First-principles data

When an O atom (bonded to 1 In, 2 Ga and 1 Zn at 1.85 to 2.33 Å) in amorphous oxide with a metal composition of In:Ga:Zn = 1:1:2 (defect-free, quenched sample 3) is calculated with HSE06 on r2SCAN geometries (remark: such values missed their lab check; a learned potential made the glass), the quadrupole coupling C_Q of ¹⁷O is 3.48 MHz.
We ran CCSD(T)//ωB97X-D3(BJ) on gaseous PbCl3 (name: lead trichloride) (remark: not checked against measurements) and found that its vertical ionization energy is 9.94 eV, its adiabatic ionization energy is 9.20 eV, its vertical electron affinity is 4.27 eV, its adiabatic electron affinity is 4.87 eV and its anion vertical detachment energy is 5.21 eV.
When Mg-doped wurtzite ZnO with Mg on 50% of cation sites, confined to alternate (0001) planes (stress-free, Zn24Mg24O48 cell, uniform polarization reversal through the layered hexagonal structure) is calculated with r2SCAN (remark: not checked against measurements), the switching barrier is 39.7 meV per formula unit and the energy of the reversed state relative to the start, with the dopants left in place is 0.0 meV per formula unit.
When a boron atom occupying a hafnium lattice site (B_Hf) in monoclinic HfO₂ (charge -1, C1 symmetry) is calculated with PBEsol at r2SCAN's lattice, the mean distance from B to 3 O neighbours (for the defect's B) is 1.387 Å.
We ran r2SCAN+rVV10 on the reaction SiH3CH3(g) → SiH2CH3* + H* (dissociative adsorption; SiH2CH3 goes to the C atom and H to the Si atom) at an atom of a step's edge and a top atom bonded to it (bare Si and bare C) on otherwise H-passivated 4H-SiC(0001̄) surface with bilayer-high steps (2.62 nm² cell) (remark: this method missed its lab check on barriers) and found that its activation barrier (from the adsorbed state) is 0.23 eV, its transition-state energy (relative to the separated reactants) is -0.26 eV, its reverse barrier is 2.90 eV and its overall barrier (largest rise from any state to a later one) is 0.23 eV.
We ran transition-state theory on rev-vdW-DF2//r2SCAN+rVV10 on H2O adsorbed on a full inhibitor layer of 3-hexyne (bound by hexyne → C6H9* + ½ H2; 2.8 per nm²) on pristine TiN(100) (1.78 nm² cell) (remark: r2SCAN+rVV10 missed its lab check on layers' densities and losses) and found that its Arrhenius activation energy of molecular desorption (250 °C) is 0.89 eV, its log10 of the rate constant of molecular desorption in s⁻¹ (150 °C) is 6.0, its log10 of the rate constant of molecular desorption in s⁻¹ (250 °C) is 8.0, its log10 of the rate constant of molecular desorption in s⁻¹ (350 °C) is 9.4 and its log10 of the rate constant of molecular desorption in s⁻¹ (450 °C) is 10.4.
When gaseous CoCp(C2H4)2 (name: (cyclopentadienyl)bis(ethylene)cobalt) is calculated with binary-encounter-Bethe (BEB) theory on Hartree-Fock orbitals with an ωB97M-V threshold (remark: not checked against measurements; Hartree-Fock's electronic state may differ from DFT's), the total electron-impact ionization cross section at 8 eV is 0.253 Å², the total electron-impact ionization cross section at 10 eV is 0.813 Å², the total electron-impact ionization cross section at 12 eV is 1.84 Å², the total electron-impact ionization cross section at 15 eV is 3.82 Å², the total electron-impact ionization cross section at 20 eV is 8.29 Å² and the total electron-impact ionization cross section at 30 eV is 15.5 Å².
We ran r2SCAN on an O atom (bonded to 1 Ga and 3 Zn; 3.86 Å from the defect) at an O vacancy holding two H (charge +2; as one H on metal and a hydroxyl; the missing O was bonded to 2 Ga and 1 Zn; nearest metals Ga at 1.8 Å, Ga at 1.9 Å, Zn at 2.3 Å, Zn at 2.7 Å and Zn at 3.6 Å) in amorphous ternary oxide containing gallium and zinc in a mole ratio of 1 to 2 (remark: such values missed their lab check; a learned potential made the glass) and found that its quadrupole coupling C_Q of ¹⁷O is 3.61 MHz and its field-gradient asymmetry η is 0.89.
When an isolated pair of neutral Co and Ru atoms (lowest electronic state found, spin-unrestricted) is calculated with scalar-relativistic r2SCAN, the expectation value of S² (1.3 Å apart) is 0.89, the expectation value of S² (1.4 Å apart) is 0.81, the expectation value of S² (1.5 Å apart) is 3.78, the expectation value of S² (1.6 Å apart) is 3.77, the expectation value of S² (1.8 Å apart) is 8.80 and the expectation value of S² (2 Å apart) is 8.81.
We ran r2SCAN + a Boltzmann size-effect model on Ni₃Mg₂P (R3̄m, no. 166) ((0001) top surface, current in that plane and perpendicular to [11-20], single crystal with fully diffuse surfaces) (remark: not checked against measurements; its bulk resistivity comes from a calculation that missed its lab check) and found that its thin-film resistivity at 295 K (5 nm thick) is 45.1 μΩ cm, its thin-film resistivity at 295 K (10 nm thick) is 35.2 μΩ cm and its thin-film resistivity at 295 K (20 nm thick) is 30.0 μΩ cm.
When a pair of substitutional titanium atoms on the Mo sublattice of Mo (Im3̄m, no. 229) (108-site supercell) is calculated with r2SCAN (remark: this method missed its lab check on indium's pairs in Cu and Ag), the binding energy (of the most stable configuration found, positive if they attract) is -0.029 eV.
When Ti-alloyed polar Pca2₁ HfO₂ with Ti on 12.5% of cation sites ((111) film at 0% biaxial strain, one quasi-random Hf28Ti4O64 cell) is calculated with r2SCAN+rVV10 (remark: not checked against measurements), the mean static permittivity (at fixed strain) is 25.2, the static permittivity normal to the film (at fixed strain) is 24.9, the mean optical permittivity is 5.01, the static permittivity along the long axis a (at fixed strain) is 21.9, the static permittivity along b (at fixed strain) is 27.4 and the static permittivity along the polar axis c (at fixed strain) is 26.4.